RuNiCu2 (R3m), (11-20) surface, 5.1 Å film by r2SCAN (remark: doubtful: the cells may be in different spin or electronic states, so their differences needn't come from the stated change) → surface formation energy 2.3 J m-2
HfCo2Al5 (I4/mmm), (100) surface, 5.9 Å film by PBEsol → surface formation energy 2.2 J m-2
GaAl4N2As3(11-20) slab (No. 160), 7.3 Å thin film by r2SCAN+rVV10+SOC (remark: doubtful: it includes the strain energy of another functional's geometry) → surface formation energy 0.3 J m-2
BaGaSnH(11-20) slab (No. 156), 9.0 Å thin film by r2SCAN → surface formation energy 0.7 J m-2
Ga2Al3As3Sb2(100) slab (No. 119), 4.2 Å thin film by r2SCAN → surface formation energy 0.6 J m-2
alpha-UO3(10-10) slab (No. 164), 16.3 Å thin film by r2SCAN → surface formation energy 0.7 J m-2
Ca2CdSb2 (Pnma), (110) surface, 7.7 Å film by r2SCAN → surface formation energy 0.8 J m-2
HfNbCSn(10-10) slab (No. 186), 8.4 Å thin film by mBEEF (remark: doubtful: it includes the strain energy of another functional's geometry) → surface formation energy 2.3 J m-2
Ti6ZnAs2(10-10) slab (No. 189), 11.9 Å thin film by HSE12s (remark: doubtful: it includes the strain energy of another functional's geometry) → surface formation energy 2.1 J m-2
Mg4NiCu2(0001) slab (No. 166), 14.0 Å thin film by PBEsol → surface formation energy 0.9 J m-2
ZrRh3Ge2(10-10) slab (No. 194), 3.7 Å thin film by vdW-DF3-opt1 → surface formation energy 2.0 J m-2
NbW(100) slab (No. 129), 11.3 Å thin film by MS1 (remark: doubtful: it includes the strain energy of another functional's geometry) → surface formation energy 2.9 J m-2
K2PbSSe(010) slab (No. 11), 4.3 Å thin film by r2SCAN → surface formation energy 0.2 J m-2
PtNi3 (I4/mmm), (100) surface, 3.6 Å film by optB88-vdW (remark: doubtful: it includes the strain energy of another functional's geometry) → surface formation energy 2.5 J m-2
WTi2VC4(11-20) slab (No. 160), 6.0 Å thin film by r2SCAN → surface formation energy 3.2 J m-2
RaCoO6At (P312), (11-20) surface, 5.2 Å film by SCAN+rVV10 (remark: doubtful: it includes the strain energy of another functional's geometry) → surface formation energy 0.8 J m-2